DFT results

We ran r2SCAN+rVV10 on a learned potential's paths on Li migration by the interstitial mechanism in RbLiThS3 [Cmcm] (charge: 1, path: the easiest that leads in all three directions) and found that its migration barrier Em for 3D percolation is 1.32 eV. When Cu vacancy hopping in alpha-Cu₃V₂O₈ [P1̄] (ion charge: 2, path: the easiest that leads in all three directions) is calculated with r2SCAN on a learned potential's paths, the migration barrier Em for 3D percolation is 1.49 eV.